[DFT-r2SCAN] Ga₂CrNb₆ (P31m, no. 157), Cd_Ga center, 1 of 6 replaced: density of states within about 0.4 eV of the Fermi energy = 0.843 states/eV per atom
[HISS] CuAl3 (P-3m1) (remark: doubtful: differences from other cells or methods may come from unequal k-meshes, smearings or other settings): density of states within about 0.4 eV of the Fermi energy = 0.263 states/eV per atom
[GFN1-xTB (tight binding)] CGe₃ (Pmmn, no. 59): density of states within about 0.4 eV of the Fermi energy = 0.052 states/eV per atom, Voigt–Reuss–Hill shear modulus = 48.82 GPa, aggregate Young's modulus Y (VRH) = 125.5 GPa, largest normal-mode wavenumber at the simulation cell's Brillouin-zone center = 529.9 cm-1, Poisson's ratio (Hill) = 0.286, empirical-model Hv = 7.372 GPa
[HISS] Co₇Ti₄Ge₆ (Im-3m, no. 229), Ni_Ti center, 12.5% Ni doping: density of states within about 0.4 eV of the Fermi energy = 0.214 states/eV per atom
[DFT-PBEsol] A15 Nb3Ge (Pm-3n), Na substituting for Nb, 1 in 24: density of states within about 0.4 eV of the Fermi energy = 0.934 states/eV per atom
[rVV10] NbZr₂Hf₂S₁₀ (P3m1, no. 156), neutral V_Hf center (site 1 of 2), 45 atoms per supercell (remark: doubtful: the cells may differ in a second way, such as a distortion that only some of them made, so their differences needn't come from the stated change): density of states within about 0.4 eV of the Fermi energy = 0.190 states/eV per atom
[HISS] Ba3Cu6Si2Ge (C2/m): density of states within about 0.4 eV of the Fermi energy = 0.286 states/eV per atom, mixing energy relative to BaCu₂Si and BaCu₂Ge in the R-3m structure = 0.790 meV per atom
[HISS] Ge₆Si₅C₃ (Cm, no. 8), N_C center (next to 4 Ge), 1 of 6 replaced: density of states within about 0.4 eV of the Fermi energy = 0.079 states/eV per atom